First-principles data

Calculations on Sb-doped SiGe (F-43m, 2.2×10²⁰ cm⁻³, 0.926% of Ge sites substituted) (ordered alloy, neutral dopants in a periodic supercell, undoped r2SCAN lattice parameters, without SOC) with LAK on r2SCAN geometries (remark: the same calculation in HSE06 missed its lab check) yield a computed electron-induced band gap change in the pristine host (jellium model, equal carrier density) of -0.001 eV, an optical mass of the pristine host at the same free-electron density with compensating jellium of 0.319 m_0 and a bare free-carrier plasmon energy of the impurity-free host with the same number of added electrons in jellium of 0.968 eV.